First-principles data

With r2SCAN+rVV10, we obtain for monoclinic ZrO2, space group P21/c, doped with zinc (3.12% of cation sites) and containing 1.56% compensating oxygen vacancies (stress-free, one quasi-random Zr31ZnO63 cell) a mass density of 5.781 g/cm³ and an effective polar vibrational mode frequency of 346 cm^-1. With r2SCAN+rVV10, we obtain for erbium-doped wurtzite AlN (50% of cation sites) (stress-free, one quasi-random Al24Er24N48 cell) a mass density of 6.841 g/cm³, an effective polar-mode frequency perpendicular to the c-axis of 507 cm^-1 and an effective polar optical phonon frequency parallel to the c axis of 406 cm^-1. With r2SCAN+rVV10, we obtain for tetragonal (P42/nmc) ZrO2 with Sn on 12.5% of the cation sites (stress-free, one quasi-random Zr28Sn4O64 cell) a mass density of 6.192 g/cm³ and an effective polar vibrational mode frequency of 178 cm^-1. With rev-vdW-DF2, we obtain for solid Sn(S2CNEt2)2(Me)2 (molecular crystal, space group C2/c, 6 formula units per primitive cell) a ρ of 1.574 g/cm³, a unique-axis lattice constant of 12.230 Å and a lowest non-acoustic phonon frequency at the Gamma point of 11 cm^-1. With rev-vdW-DF2, we obtain for solid Zn(C9H7N2)2 (C9H7N2 has SMILES c1ccc(-c2ccc[n-]2)nc1) (molecular crystal, space group P41212, 4 formula units per primitive cell) a ρ of 1.469 g/cm³, a lattice constant a of 8.149 Å and a lattice constant c of 23.953 Å. Calculations on Mg/Si co-substituted wurtzite GaN with cation-site fractions of 16.7% Mg and 16.7% Si ((0001) film at 0% biaxial strain, one quasi-random Ga32Mg8Si8N48 cell) with r2SCAN+rVV10 yield a mass density of 5.172 g/cm³, an effective polar-mode frequency perpendicular to the c-axis of 563 cm^-1 and an effective polar optical phonon frequency parallel to the c axis of 540 cm^-1. With RPBE on rescaled r2SCAN cells, we obtain for amorphous Ni50Ta50 (without spin) (remark: not checked against measurements; a learned potential made the glass) a mass density of 13.31 g/cm³. Calculations on polar orthorhombic (Pca21) HfO2 with Ce on 6.25% of the cation sites (stress-free, one quasi-random Hf30Ce2O64 cell) with r2SCAN+rVV10 yield a mass density of 10.282 g/cm³ and an effective polar vibrational mode frequency of 303 cm^-1. With r2SCAN+rVV10, we obtain for Zn/Zr co-substituted wurtzite AlN with cation-site fractions of 16.7% Zn and 16.7% Zr ((0001) film at +3% biaxial strain, one quasi-random Al32Zn8Zr8N48 cell) a mass density of 4.124 g/cm³, an effective polar-mode frequency perpendicular to the c-axis of 545 cm^-1 and an effective polar optical phonon frequency parallel to the c axis of 430 cm^-1. With DFT (PBEsol), we obtain for carbon atoms inserted at random interstitial positions in Ta (Im-3m) (6.0 per 100 lattice sites) a ρ of 16.7 g/cm³ and a relative volume difference from the pristine crystal with the same number of sites (uncertain by 0.5 percentage points or more) of 2.8 %. With rev-vdW-DF2, we obtain for solid Co(nbd)(C5H5) (molecular crystal, space group C2/c, 8 formula units per primitive cell, an ordered model of a disordered crystal) a ρ of 1.601 g/cm³ and a unique-axis lattice constant of 5.843 Å. With r2SCAN+rVV10, we obtain for monoclinic (P21/c) HfO2 with Gd on 12.5% of the cation sites, Ti on 6.25% of the cation sites and compensating vacancies on 3.12% of the O sites (stress-free, one quasi-random Hf26Gd4Ti2O62 cell) a mass density of 9.479 g/cm³ and an effective polar vibrational mode frequency of 324 cm^-1.